Simulation summary

Formula  Case  Method  Remark  Result
reaction Mo((CH3)3CN)2(N(CH3)2)2(NH2)* → Mo((CH3)3CN)2(HN(CH3)2)(N(CH3)2)(NH)* on Mo/N-terminated β-Mo2N(001)  -  rev-vdW-DF2  this method missed its lab check; the program warned about an electronic state; a much lower path may exist  transition-state energy relative to the adsorbed reactant 2.20 eV
the reaction Ru(C2H4)Cp(CO)2* → RuCp(CO)2* + C2H4* on Ru(0001)  -  r²SCAN+rVV10//rev-vdW-DF2  the same calculation in rev-vdW-DF2 missed its lab check; the barrier may be far too high, as the path may not begin at the reactant's lowest pose  transition-state energy relative to the adsorbed reactant 1.14 eV
the reaction Co(CH3)Cl* → CoCl* + CH3* on Co(0001)  -  rev-vdW-DF2  this method missed its lab check  transition-state energy relative to the adsorbed reactant 0.46 eV
the reaction SiOH* → OH* + Si* on Mo(110)  -  optB88-vdW//rev-vdW-DF2  the same calculation in rev-vdW-DF2 missed its lab check  transition-state energy relative to the adsorbed reactant 0.74 eV
H-transfer step from adsorbed CH3CCHC to the Ni(111) surface, CH3CCHC* → CH2CCHC* + H*  -  optB88-vdW//rev-vdW-DF2  the same calculation in rev-vdW-DF2 missed its lab check  transition-state energy relative to the adsorbed reactant 0.53 eV
the reaction CH3N* → CH3* + N* on Al-terminated γ-TiAl(110)  -  RPBE//rev-vdW-DF2  -  transition-state energy relative to the adsorbed reactant 1.06 eV
N–O bond scission of NO* to N* + O* over the Si termination of Mo3Si(110)  -  optB88-vdW//rev-vdW-DF2  the same calculation in rev-vdW-DF2 missed its lab check; the saddle has no imaginary mode on a rigid slab  transition-state energy relative to the adsorbed reactant 0.26 eV
the reaction Si2Cl6* → SiCl2SiCl3* + Cl* on Si-terminated tetragonal MoSi2(112) precovered with 9.7 O per nm²  1.24 nm² cell  r²SCAN+rVV10//rev-vdW-DF2  the same calculation in rev-vdW-DF2 missed its lab check on clean surfaces' barriers; the surface itself rearranges; the layer rearranges into a lower form than its reference; the layer has a lower arrangement that the search missed; counts from the reactant's rearranged layer; the search may have missed a lower arrangement of the layer; may include a further rebuilding of the surface; the barrier may be too low, as DFT didn't follow the whole path  transition-state energy relative to the adsorbed reactant 1.22 eV; activation energy of the reverse reaction from the separately adsorbed products 2.41 eV
CH3NC(ads) → CH3N(ads) + C(ads) on Al-terminated RuAl(100)  -  rev-vdW-DF2  this method missed its lab check  transition-state energy relative to the adsorbed reactant 1.29 eV
reaction cyclo[CH(SiH2)CHCHCHCH]* → cyclo[CH(SiH)CHCHCHCH]* + H* on Si-terminated TaSi2(10-12)  -  RPBE//rev-vdW-DF2  -  transition-state energy relative to the adsorbed reactant 0.83 eV
the reaction SiCl3OC(CH3)(CHC(CH3)(O))* → acac* + SiCl3* on Si-terminated IrSi(011) (axes b < a < c)  acac: acetylacetonate  optB88-vdW//rev-vdW-DF2  the same calculation in rev-vdW-DF2 missed its lab check; a lower, chelated state may have been missed  transition-state energy relative to the adsorbed reactant 1.82 eV
CH2C(C)CH2(a) → CH2CC(a) + CH2(a), θ-CuAl2(001), Al termination  -  RPBE//rev-vdW-DF2  the surface itself rearranges  transition-state energy relative to the adsorbed reactant 1.67 eV
H-transfer step from adsorbed CH3CH to the Pt(111) surface, CH3CH* → CH3C* + H*  -  r²SCAN+rVV10//rev-vdW-DF2  the same calculation in rev-vdW-DF2 missed its lab check  transition-state energy relative to the adsorbed reactant 0.11 eV
reaction RhCp(CO)2* → Rh(cyclo[CCHCHCHCH])(CO)2* + H* on Rh(111)  -  rev-vdW-DF2  this method missed its lab check; it probably has a faster way to split  transition-state energy relative to the adsorbed reactant 0.53 eV; transition-state energy referenced to the vapour-phase reactant -2.64 eV
HF(ads) → F(ads) + H(ads) on Ir(211) with 14.6 F atoms per nm² preadsorbed  simulation cell of 1.09 nm² in the surface plane  optB88-vdW//rev-vdW-DF2  the same calculation in rev-vdW-DF2 missed its lab check on clean surfaces' barriers; an adsorbed state may be short-lived; the layer has a lower arrangement that the search missed; the layer rearranges into a higher form than its reference, and a lower one may exist; only an estimate, as no saddle converged  transition-state energy relative to the adsorbed reactant 1.60 eV
I transfer to the surface, SiI3OC(CH3)(CHC(CH3)(O))* → SiI2OC(CH3)(CHC(CH3)(O))* + I*, on Si-terminated NiSi2(111)  -  r²SCAN+rVV10//rev-vdW-DF2  the same calculation in rev-vdW-DF2 missed its lab check; a lower, chelated state may have been missed  transition-state energy relative to the adsorbed reactant 0.68 eV
ligand dissociation step Al(CH3CH(CH2)CH3)2L* → Al(CH3CH(CH2)CH3)L* + CH3CH(CH2)CH3* (L = N,N'-dimethylacetamidinate) on Al/Sc-terminated Al3Sc(111)  Me-amd: N,N'-dimethylacetamidinate  RPBE//rev-vdW-DF2  the reactant is unbound in this method, so this means little  transition-state energy relative to the adsorbed reactant 0.96 eV
reaction CN* → C* + N* on Si-terminated tetragonal WSi2(112)  -  r²SCAN+rVV10//rev-vdW-DF2  the same calculation in rev-vdW-DF2 missed its lab check; a much lower path may exist  transition-state energy relative to the adsorbed reactant 2.13 eV
elementary step Rh(CH3)F5* → RhF5* + CH3* on RhAl(110) with mixed Al/Rh termination  -  RPBE//rev-vdW-DF2  the barrier may be far too high, as the path may not begin at the reactant's lowest pose; only an estimate, as no saddle converged  transition-state energy relative to the adsorbed reactant 1.15 eV
decomposition of chemisorbed or physisorbed Hf(NH3)Cl2 to surface-bound Hf(NH2)Cl2 and H on Hf/N-terminated HfN(100)  -  r²SCAN+rVV10//rev-vdW-DF2  the same calculation in rev-vdW-DF2 missed its lab check; the program warned about an electronic state; the barrier may be too low, as DFT didn't follow the whole path  transition-state energy relative to the adsorbed reactant 0.66 eV
decomposition of Ti(CH3CH(CH3)O)3* to Ti(CH3CH(CH3)O)2* and CH3CH(CH3)O* on the aluminum-terminated (110) surface of Al3Ti  -  rev-vdW-DF2  this method missed its lab check  transition-state energy relative to the adsorbed reactant 0.96 eV
elementary step *Ti(NH2)F2 → *Ti(HF)(NH)F on the N/Ti-terminated (100) surface of TiN  -  r²SCAN+rVV10//rev-vdW-DF2  the same calculation in rev-vdW-DF2 missed its lab check; only an estimate, as no saddle converged  transition-state energy relative to the adsorbed reactant 2.44 eV
SiBr2I(ads) → SiBr2(ads) + I(ads) on Si-terminated C54-phase TiSi2(111)  -  optB88-vdW//rev-vdW-DF2  the same calculation in rev-vdW-DF2 missed its lab check  transition-state energy relative to the adsorbed reactant 0.08 eV
dissociation of SiH3N(C(CH3)(NCH3))(CH3)* into Me-amd* and SiH3* on Si-terminated CoSi2(111)  Me-amd: N,N'-dimethylacetamidinate  optB88-vdW//rev-vdW-DF2  the same calculation in rev-vdW-DF2 missed its lab check  transition-state energy relative to the adsorbed reactant 0.89 eV; transition-state energy referenced to the vapour-phase reactant -0.28 eV